Crystal; Case; Theory; Remark; Result
wurtzite CoO(0001) with 5.7 bridging OH per nm² (a model of cobalt's native oxide); "reaction Ru(tmm)(CO)3 → Ru(tmm)(CO)2* + CO (Ru(tmm)(CO)3 = tricarbonyl(trimethylenemethane)ruthenium) at a full inhibitor layer of ethanol (bound by EtOH + OH* → C2H5O* + H2O; 5.7 per nm²), less one molecule per cell,, 1.40 nm² cell"; optB88-vdW//r2SCAN+rVV10; "not checked against measurements; from a constrained structure, not a true saddle; this method nearly closes the oxide's gap"; "TS energy relative to separated reactants 1.95 eV; barrier height measured from the adsorbed state 2.44 eV; shift of the transition-state energy by the inhibitor, inhibited less uninhibited surface, each at its best site 1.32 eV"
clean Ru(0001); "reaction [C4H7O2]* + Ru(tmm)(CO)3 → [C4H7O2]Ru(tmm)(CO)2* + CO (Ru(tmm)(CO)3 = tricarbonyl(trimethylenemethane)ruthenium) at a full inhibitor layer of butanoic acid (bound by nPrCOOH → C4H7O2* + ½ H2; 6.3 per nm²), 1.57 nm² cell"; optB88-vdW//r2SCAN+rVV10; "not checked against measurements; from a constrained structure, not a true saddle"; "TS energy relative to separated reactants 5.18 eV; barrier height measured from the adsorbed state 5.64 eV"
disordered RuO2 layer on Ru(0001), with 3.8 OH per nm² (a model of ruthenium's native oxide); "tricarbonyl(trimethylenemethane)ruthenium adsorbed on a full inhibitor layer of pyridine (bound by pyridine → pyridine*; 1.9 per nm²), 1.57 nm² cell"; rev-vdW-DF2//r2SCAN+rVV10; "not checked against measurements; its electronic state is in doubt; one patch of a glass that a learned potential made; the reference layer relaxed to a lower form"; ΔE_ads for the molecularly adsorbed state (negative = stable) -0.91 eV
bare Pt(111); "reaction [C4H10O3P]* + Ru(tmm)(CO)3 → [C4H10O3P]Ru(tmm)(CO)2* + CO (Ru(tmm)(CO)3 = tricarbonyl(trimethylenemethane)ruthenium) at a full inhibitor layer of butylphosphonic acid (bound by BuPO3H2 → PC4H10O3* + ½ H2; 4.8 per nm²), less one molecule per cell,, 1.67 nm² cell, gas at 10 Pa"; transition-state theory on r2SCAN+rVV10; "not checked against measurements; from a constrained structure, not a true saddle; the reference layer relaxed to a lower form; with estimated vibrations"; "log10 of the site-normalized net reaction rate in s⁻¹ at 150 °C, with competing channels neglected -16.5; log10 of the site-normalized net reaction rate in s⁻¹ at 250 °C, with competing channels neglected -13.7; log10 of the site-normalized net reaction rate in s⁻¹ at 350 °C, with competing channels neglected -11.8"
H/Si0.5Ge0.5(100)-(2×1) (two H per dimer, one on each atom); tricarbonyl(2,3-dimethylbutadiene)ruthenium adsorbed, 1.22 nm² cell; r2SCAN+rVV10; one random arrangement of the alloy; "adsorption-induced dipole moment per cell, positive if its positive end points away from the surface 0.19 e Å; zero-point energy correction to the adsorption energy 0.01 eV; entropy of adsorption in the harmonic approximation at 250 °C and 1 bar -190 J/(mol K)"
clean W(110); "reaction HfCp2Me2 → Hf(C5H5)2Me* + Me* (HfCp2Me2 = bis(cyclopentadienyl)dimethylhafnium) at a full inhibitor layer of aniline (bound by aniline → C6H6N* + ½ H2; 2.7 per nm²), 1.48 nm² cell, gas at 10 Pa"; transition-state theory on optB88-vdW//r2SCAN+rVV10; "not checked against measurements; from a constrained structure, not a true saddle; its electronic state is in doubt; with estimated vibrations"; log10(k/s⁻¹) from the adsorbed state at 250 °C -19.3
amorphous MoO3 with 4.1 OH per nm² (a model of molybdenum's native oxide), carrying the product of Ru(dmbd)(CO)3 → Ru(dmbd)(CO)2* + CO; reaction Ru(dmbd)(CO)2* + H2 → RuH(dmbd)(CO)2* + H* (with that H on an atom that held the fragment), 1.46 nm² cell; optB88-vdW//r2SCAN+rVV10; "not checked against measurements; from a constrained structure, not a true saddle; its electronic state is in doubt; one patch of a glass that a learned potential made; the adsorbed and transition states count from slightly different forms of the surface; the precursor's own reaction is doubtful; the reference surface relaxed to a lower form"; barrier height measured from the adsorbed state 0.63 eV
α-cristobalite SiO2(101) slab terminated with chlorine at 4.9 atoms/nm²; reaction RuO4 → RuO4 (which only trades O with the surface, and is left with no bond to it), 1.63 nm² cell, gas at 10 Pa; transition-state theory on r2SCAN+rVV10; "this method missed its lab check on sticking probabilities; with estimated vibrations"; "log10(ν / s⁻¹) of the reaction out of the adsorbed state at 250 °C 11.3; log10(k/s⁻¹) from the adsorbed state at 250 °C -14.8"
Si(100)-(2×1) with one Si–OH and one Si–H per dimer and all Si–OH sites along the same edge of the row; reaction O-H* + MoOCl4 → O-MoOCl3* + HCl, 1.18 nm² cell; optB88-vdW//r2SCAN+rVV10; "not checked against measurements; other bonds change too"; "reaction energy to the adsorbed products, relative to the separated reactants -2.19 eV; overall reaction energy, separated reactants to separated products -1.86 eV; energy of desorption of the volatile product 0.33 eV"
TiN(111), with a full layer of O in the places of the next N, and H on one O in three, carrying the product of O-H* + Ru(dmbd)(CO)3 → O-Ru(CO)3(dmbd·H)*; reaction Ru(CO)3(dmbd·H)* + H2 → RuH(CO)3* + dmbd·H2, 0.93 nm² cell; r2SCAN+rVV10; "not checked against measurements; the reference surface relaxed to a lower form"; overall reaction energy, separated reactants to separated products 0.22 eV
hydroxylated m-ZrO2(-111) with 4.5 × 10¹⁴ bridging OH/cm²; "reaction [C2H5O]* + Ru(tmm)(CO)3 → [C2H5O]Ru(tmm)(CO)2* + CO (Ru(tmm)(CO)3 = tricarbonyl(trimethylenemethane)ruthenium) at a full inhibitor layer of ethanol (bound by EtOH + OH* → C2H5O* + H2O; 4.5 per nm²), 1.33 nm² cell"; ωB97M-V//r2SCAN+rVV10; not checked against measurements; "reaction energy to the adsorbed products, relative to the separated reactants 1.01 eV; overall reaction energy, separated reactants to separated products 1.02 eV"
amorphous HfO2 surface bearing 6.7 OH groups per nm²; "tetrakis(dimethylamido)hafnium adsorbed on a full inhibitor layer of p-toluidine (bound by toluidine + OH* → C7H8N* + H2O; 4.2 per nm²), less one molecule per cell,, 1.19 nm² cell"; rev-vdW-DF2//r2SCAN+rVV10; "not checked against measurements; one patch of a glass that a learned potential made"; ΔE_ads for the molecularly adsorbed state (negative = stable) -0.73 eV
amorphous TiO2 surface bearing 4.1 OH groups per nm²; reaction O-H* + Ru(EtCp)(dmpd) → O-Ru(dmpd)* + EtCpH (Ru(EtCp)(dmpd) = (2,4-dimethylpentadienyl)(ethylcyclopentadienyl)ruthenium), 1.46 nm² cell, gas at 10 Pa; transition-state theory on rev-vdW-DF2//r2SCAN+rVV10; "this method missed its lab check on sticking probabilities; one patch of a glass that a learned potential made"; "log10 of the site-normalized net reaction rate in s⁻¹ at 150 °C, with competing channels neglected -9.4; log10 of the site-normalized net reaction rate in s⁻¹ at 250 °C, with competing channels neglected -6.8; log10 of the site-normalized net reaction rate in s⁻¹ at 350 °C, with competing channels neglected -5.3; log10 of the site-normalized net reaction rate in s⁻¹ at 450 °C, with competing channels neglected -4.5"
hydroxylated rutile SnO2(110), with 4.7 terminal OH and 4.7 bridging OH per nm²; tricarbonyl(trimethylenemethane)ruthenium adsorbed, 1.29 nm² cell; ωB97M-V//r2SCAN+rVV10; "not checked against measurements; sensitive to the slab's thickness"; ΔE_ads for the molecularly adsorbed state (negative = stable) -0.57 eV
pristine cubic TaN(100), distorted; "tetrakis(dimethylamido)hafnium adsorbed on a full inhibitor layer of aniline (bound by aniline → C6H6N* + ½ H2; 3.9 per nm²), less one molecule per cell,, 1.54 nm² cell"; r2SCAN+rVV10; "not checked against measurements; its electronic state is in doubt; the ideal slab's distortion is peculiar to this cell"; ΔE_ads for the molecularly adsorbed state (negative = stable) -1.19 eV
hydroxylated wurtzite ZnO(0001), with 5.6 bridging OH per nm²; "reaction [C6H6N]* + MoO2Cl2 → Cl* + [C6H6N]MoO2Cl at a full inhibitor layer of aniline (bound by aniline + OH* → C6H6N* + H2O; 4.9 per nm²), less one molecule per cell,, 1.44 nm² cell, gas at 10 Pa"; transition-state theory on optB88-vdW//r2SCAN+rVV10; "not checked against measurements; an unconfirmed saddle; the polar slab has an unscreened field; with estimated vibrations"; "log10 of the site-normalized net reaction rate in s⁻¹ at 250 °C, with competing channels neglected 2.0; log10 of the site-normalized net reaction rate in s⁻¹ at 400 °C, with competing channels neglected 1.3; log10 of the site-normalized net reaction rate in s⁻¹ at 550 °C, with competing channels neglected 0.8"
molybdenum (110) surface with an ordered (2×1) oxygen adlayer in three-fold hollows at half-monolayer coverage; MoCl5 adsorbed, 1.12 nm² cell; RPBE//r2SCAN+rVV10; "not checked against measurements; includes a rearrangement of the surface; the adsorbed molecule has a nearly broken bond"; ΔE_ads for the molecularly adsorbed state (negative = stable) -0.73 eV
amorphous Al2O3 with 7.2 OH per nm²; "reaction O-[C4H12NSi]* + WF6 → O-WF5* + [C4H12NSi]F at a full inhibitor layer of bis(dimethylamino)dimethylsilane (bound by SiMe2(NMe2)2 + H* → SiC4H12N* + C2H7N; 1.8 per nm²), 1.11 nm² cell, gas at 10 Pa"; transition-state theory on r2SCAN+rVV10; "not checked against measurements; an unconfirmed saddle; one patch of a glass that a learned potential made; the slab has a lower form; with estimated vibrations"; "log10 of the site-normalized net reaction rate in s⁻¹ at 400 °C, with competing channels neglected -7.6; log10 of the site-normalized net reaction rate in s⁻¹ at 550 °C, with competing channels neglected -6.4"
bare Cu(110); MoO2Cl2 adsorbed, 1.08 nm² cell, gas at 10 Pa; transition-state theory on rev-vdW-DF2//r2SCAN+rVV10; "this method missed its lab check on desorption; a structure isn't fully relaxed"; log10(equilibrium coverage) of the molecularly adsorbed species at 250 °C, as a fraction of sites and with reactions neglected 0.0
(0001)-oriented hexagonal La2O3 with a hydroxyl-terminated surface carrying 10.0 OH sites per nm²; reaction O-H* + HfCp(NMe2)3 → O-Hf(C5H5)(NMe2)2* + HNMe2 (HfCp(NMe2)3 = (cyclopentadienyl)tris(dimethylamido)hafnium), 1.20 nm² cell; ωB97M-V//r2SCAN+rVV10; "not checked against measurements; the slab has a lower form; the surface has many forms, and lower ones may exist"; "reaction energy to the adsorbed products, relative to the separated reactants -1.94 eV; overall reaction energy, separated reactants to separated products -1.79 eV; energy of desorption of the volatile product 0.15 eV"
AlN(0001), with NH2 on three in four of the top Al atoms and NH3 on the rest, carrying the product of Mo(MeCp)(CO)2(NO) → Mo(MeCp)(CO)(NO)* + CO; reaction Mo(MeCp)(CO)(NO)* + H2 → MoH(CO)(NO)* + MeCpH, 1.00 nm² cell; HSE06-D3(BJ)//r2SCAN+rVV10; "not checked against measurements; the polar slab has an unscreened field; the reference surface relaxed to a lower form"; "TS energy relative to separated reactants 1.33 eV; overall reaction energy, separated reactants to separated products 1.52 eV"
clean TiC(100); "reaction Ru(EtCp)2 → C14H17Ru* + H* (by C-H scission; Ru(EtCp)2 = bis(ethylcyclopentadienyl)ruthenium) at a full inhibitor layer of butanethiol (bound by BuSH → C4H9S* + H*; 2.5 per nm²), less one molecule per cell,, 1.21 nm² cell, gas at 10 Pa"; transition-state theory on rev-vdW-DF2//r2SCAN+rVV10; "not checked against measurements; an unconfirmed saddle; the product can fall back, so it assumes a further step that takes 1 s; with estimated vibrations"; "log10 of the site-normalized net reaction rate in s⁻¹ at 150 °C, with competing channels neglected -14.9; log10 of the site-normalized net reaction rate in s⁻¹ at 250 °C, with competing channels neglected -14.7; log10 of the site-normalized net reaction rate in s⁻¹ at 350 °C, with competing channels neglected -14.6"
β-Si3N4(0001) surface with OH and NH densities of 6.0 and 6.0 nm⁻², respectively; reaction O-H* + Mo(PhEt)2 → O-Mo(PhEt)(PhEt·H)* (Mo(PhEt)2 = bis(ethylbenzene)molybdenum), 1.50 nm² cell; optB88-vdW//r2SCAN+rVV10; "r2SCAN+rVV10 missed its lab check on barriers; a lower path may exist; the slab has a lower form"; "barrier height measured from the adsorbed state 1.40 eV; TS energy relative to separated reactants 0.30 eV"
amorphous WO3 with 4.1 OH per nm² (a model of tungsten's native oxide); "reaction O-H* + HfCl4 → O-HfCl3* + HCl at a full inhibitor layer of butylphosphonic acid (bound by BuPO3H2 + OH* → PC4H10O3* + H2O; 1.4 per nm²), less one molecule per cell,, 1.46 nm² cell"; r2SCAN+rVV10; one patch of a glass that a learned potential made; "q_Bader of the reacting H atom at the transition state 0.48 e; q_Bader of the reacting Hf atom at the transition state 2.54 e; q_Bader of the reacting Cl atom at the transition state -0.49 e"
clean Co(0001); "dicarbonyl(cyclopentadienyl)cobalt adsorbed on a full inhibitor layer of acetylacetone (enol) (bound by Hacac → C5H7O2* + ½ H2; 2.7 per nm²), less one molecule per cell,, 1.47 nm² cell, gas at 10 Pa"; transition-state theory on r2SCAN+rVV10; "not checked against measurements; with estimated vibrations"; log10(equilibrium coverage) of the molecularly adsorbed species at 250 °C, as a fraction of sites and with reactions neglected 0.0
GaN(0001) with 3/4 ML OH and 1/4 ML H2O on the top-layer Ga atoms; MoO2Cl2 adsorbed, 1.05 nm² cell; r2SCAN+rVV10; "includes a rearrangement of the surface; the polar slab has an unscreened field; the slab has a lower form"; "adsorption-induced dipole moment per cell, positive if its positive end points away from the surface -0.41 e Å; zero-point energy correction to the adsorption energy 0.02 eV; entropy of adsorption in the harmonic approximation at 250 °C and 1 bar -223 J/(mol K)"